DFT results

Within HSE06 with 10% exact exchange, cubic MnCl [#221] (share: 10) is found to have an E_g (HSE06, α = 10%) of 0.00 eV.